First-principles data

Calculations on rhombohedral lithium metaniobate (R3c) with PBEsol, with the gap widened to HSE06's yield an electronic permittivity with the gap widened to HSE06's of 4.6 and a static permittivity with the gap widened to HSE06's of 30.9.
Experimentally, YAl3(BO3)4 (R32) has a thermal conductivity of 11.591 W/(m K) (single crystal, along c). Calculations on YAB (yttrium aluminium borate) (temperature: 300, grain: 20) with r²SCAN yield a lattice thermal conductivity in its best direction at 300 K by the Boltzmann equation in r2SCAN of 11.24 W/(m K), a mean lattice thermal conductivity with one isotope of each element at 300 K by the Boltzmann equation in r2SCAN of 10.64 W/(m K), a share of the heat-carrying phonons' scattering that is by four-phonon collisions at 300 K by the Boltzmann equation in r2SCAN of 6.4 %, a free path beyond which half of the heat is carried at 300 K by the Boltzmann equation in r2SCAN of 20.3 nm, a lattice thermal conductivity along a at 300 K by the Boltzmann equation in r2SCAN of 10.26 W/(m K) and a lattice thermal conductivity along b at 300 K by the Boltzmann equation in r2SCAN of 10.26 W/(m K).
Calculations on Sr2MgAg2 (C2/c) with r²SCAN yield a resistivity at 300 K of a square wire 8 nm wide in r2SCAN, with any correction for spin-orbit coupling of 47.0 μΩ cm, a Drude lifetime of the electrons at 300 K in r2SCAN, with any correction for spin-orbit coupling of 15.5 fs, a phonon-limited resistivity at 77 K by Ziman's formula of 4.73 μΩ cm, a plasma energy in r2SCAN, with any correction for spin-orbit coupling of 3.72 eV, a rise of the phonon-limited resistivity with temperature at 300 K in r2SCAN, with any correction for spin-orbit coupling of 0.346 % per K and a ratio of the highest to the lowest resistivity by direction in r2SCAN, with any correction for spin-orbit coupling of 1.38.
With r²SCAN, we obtain for Ca3Ag2Al7 (R-3m) a bulk modulus of 69 GPa.